Computed values

manganese metavanadate(110) slab in #15, outermost layer O (out of VO), subsurface V (out of VO) and 2 O, from the bulk band edges; r2SCAN+U; IP 7.6 eV
NiO5Ti2(001) slab in #63, outermost layer NiO, subsurface O, from the bulk band edges; r2SCAN+U; IP 5.5 eV
manganese tetraborate(110) slab in #63, outermost layer B, subsurface O, from the bulk band edges; r2SCAN+U; IP 6.0 eV
ordered Ge0.3125Si0.6875(100) slab in #8, outermost layer Ge2Si2, subsurface GeSi3 and Ge2Si2, from the bulk band edges; DFT-HSE06; IP 5.1 eV
CrF7Pb2(011) slab in #14, outermost layer F, subsurface F, F, Cr, F, Pb and F, from the bulk band edges; r2SCAN+U; IP 7.3 eV
Ba2Cl7Er(010) slab in #14, outermost layer Cl, subsurface Er, from the bulk band edges; DFT-HSE06 (remark: 4f levels left out); IP 8.4 eV
pyrite-type ruthenium disulfide(111) slab, outermost layer 3 S, subsurface S, from the bulk band edges; DFT-r2SCAN; IP 6.6 eV
As3SbSi2Zn2(001) slab in #5, outermost layer a half-occupied layer of Sb, subsurface Zn, from the bulk band edges; DFT-r2SCAN; IP 4.7 eV
NiP2O6 in C2/c, (110) surface, ending in Ni over half a plane of Ni and O, from the bulk band edges; r2SCAN+U; IP 7.6 eV
wurtzite BP in P63mc, (10-10) surface, ending in BP over BP, from the bulk band edges; DFT-r2SCAN; IP 4.9 eV
C8H10K4O13(20-1) slab in #5, outermost layer H, subsurface O, from the bulk band edges; r2SCAN+rVV10; IP 5.0 eV
15R-zinc sulphide(01-12) slab, outermost layer a half-occupied layer of S, subsurface Zn, S and Zn, from the bulk band edges; DFT-r2SCAN; IP 6.5 eV [experiment: ZnS (phase not stated): ionisation energy 7.5 eV]
ordered In0.875Al0.125As(100) slab in #216, outermost layer a half-occupied layer of In, subsurface 4 As, from the bulk band edges; r2SCAN+rVV10; IP 4.8 eV
dilithium naphthalenedicarboxylate(111) slab in #14, outermost layer O (out of HC3O), subsurface 2 H, HC3 (out of HC3O) and H, from the bulk band edges; DFT-HSE06; IP 6.6 eV
BCuSSe(010) slab in #9, outermost layer S, subsurface B, from the bulk band edges; DFT-r2SCAN; IP 5.0 eV
potassium tritelluride(201) slab in #62, outermost layer 2 Te, subsurface Te, from the bulk band edges; r2SCAN+rVV10; IP 4.3 eV
Ba3C3CoN3(10-10) slab in #176, outermost layer N, subsurface Ba, from the bulk band edges; DFT-HSE06; IP 2.0 eV
1:2 ordered perovskite barium magnesium niobate(01-12) slab, outermost layer a half-occupied layer of O, subsurface BaNbO, from the bulk band edges; DFT-HSE06; IP 6.4 eV
Sr3InP3 in Pnma, (100) surface, ending in P over Sr, from the bulk band edges; DFT-HSE06; IP 3.4 eV
Mn3Sb4(N2H4)2(OH)2S8 in P-1, (100) surface, ending in SbH2S over H, from the bulk band edges; r2SCAN+rVV10; IP 4.4 eV
hexagonal K2SiF6 in P63mc, (21-30) surface, ending in F over F, half a plane of F, half a plane of K, half a plane of F, F, KSi and F, from the bulk band edges; DFT-HSE06; IP 10.0 eV
CdZn3Se4 in P-4m2, (100) surface, ending in Zn2Se2 over CdZnSe2, from the bulk band edges; r2SCAN+rVV10; IP 6.0 eV
B2S4Sr(01-12) slab in #148, outermost layer S, subsurface SrB, from the bulk band edges; DFT-HSE06; IP 7.2 eV
Ca2NbN3 in C2/c, (11-1) surface, ending in half a plane of Ca2N2 over CaNb, from the bulk band edges; DFT-HSE06; IP 3.4 eV
α-ferric oxyhydroxide(001) slab, outermost layer H, subsurface a half-occupied layer of O, a half-occupied layer of O and Fe, from the bulk band edges; r2SCAN+U; IP 7.1 eV
pyrite-type platinum diarsenide(110) slab, outermost layer As, subsurface Pt2As2, from the bulk band edges; DFT-r2SCAN; IP 5.1 eV
MoO6Sc3(11-23) slab in #148, outermost layer a half-occupied layer of O, subsurface a half-occupied layer of Mo, a half-occupied layer of O and O, from the bulk band edges; r2SCAN+U; IP 5.1 eV
manganese tetrafluoride(110) slab in #88, outermost layer 2 F, subsurface a half-occupied layer of F, a half-occupied layer of F and 2 Mn, from the bulk band edges; DFT-HSE06; IP 12.7 eV
CeKS4Si(010) slab in #11, outermost layer a half-occupied layer of S, subsurface KCeSiS2, from the bulk band edges; r2SCAN+rVV10; IP 4.8 eV
rubidium tungstate(100) slab in #12, outermost layer Rb, subsurface O, from the bulk band edges; DFT-r2SCAN; IP 5.0 eV
CrFO4Y(001) slab in #12, outermost layer O, subsurface Cr, from the bulk band edges; DFT-HSE06; IP 9.4 eV
As4Ga2SiZn(101) slab in #121, outermost layer a half-occupied layer of Zn, subsurface As, from the bulk band edges; DFT-HSE06; IP 5.1 eV